Rb-Co-Ga compound Rb2Co3Ga13 (Amm2, no. 38); r2SCAN+rVV10; formation energy -0.14 eV per atom
lanthanum cobalt nitride LaCoN2 (I-42d, no. 122); r²SCAN; formation energy -0.58 eV per atom
magnesium niobium oxide MgNbO3 (P-1, no. 2), no spin; r²SCAN; formation energy -2.84 eV per atom
SrTa2O6 (strontium metatantalate) (R32, no. 155); HSE; formation energy -3.06 eV per atom
Fe-Ni-Al compound Fe4Ni5Al10 (P4/m, no. 83); r²SCAN; formation energy -0.46 eV per atom
magnesium mercury beryllium telluride Mg3HgBe4Te8 (P-4, no. 81); r2SCAN+rVV10; formation energy -0.60 eV per atom
Sc2ZrInP2S2 (R-3m, no. 166); r²SCAN; formation energy -1.56 eV per atom
magnesium manganese telluride Mg3Mn2Te5 (Imm2, no. 44); r²SCAN; formation energy -0.87 eV per atom
Mn4Co4Ni4GeSi3 (P4mm, no. 99); r²SCAN; formation energy -0.44 eV per atom
RuAsTe (P21/c); r2SCAN+rVV10; formation energy -0.49 eV per atom
iridium lead tin germanide Ir2PbSn3Ge2 (P21, no. 4); r²SCAN; formation energy -0.09 eV per atom
Sn4SbTe3 (I4/mmm); r2SCAN+rVV10; formation energy -0.19 eV per atom